Simulation summary

Pb5CdSn2Se8 (space group No. 8) by r²SCAN (remark: doubtful) → electron effective mass m* 0.20 mₑ
Al6N5P (space group R3) by r²SCAN → electron effective mass m* 0.29 mₑ
BeCu2SiS4 (space group No. 40) by PBEsol → electron effective mass m* 0.47 mₑ
La2NiZnO6 (space group No. 148) by rSCAN → electron effective mass m* 1.31 mₑ
W3Se3S2Te (space group Cm), +4.5% shear strain between [100] and [010] by r²SCAN+D3(BJ) → electron effective mass m* 0.63 mₑ
Ag3InP2O8 (space group No. 12), (001) in-plane biaxial strain of +1.5% by AK13 → electron effective mass m* 0.48 mₑ
hexagonal Be3N2, (0001) in-plane biaxial strain of +1.5% by optB88-vdW → electron effective mass m* 0.36 mₑ
Mg2Pb5S5Se2 (space group No. 160) by BEEF-vdW → electron effective mass m* 0.32 mₑ
C5H8NO3PS (space group No. 14), pressurized to 4.5 GPa by TASK (remark: doubtful) → electron effective mass m* 6.48 mₑ
BaYSe2Cl (space group No. 123) by PBEsol → electron effective mass m* 0.35 mₑ
Li4CdN2 (space group No. 12), (0001) in-plane biaxial strain of -1.2% by r²SCAN (remark: doubtful) → electron effective mass m* 0.59 mₑ
KNiO6I (space group P312), +2.4% uniaxial strain along [0001], other dimensions held by PBEsol (remark: doubtful) → electron effective mass m* 3.74 mₑ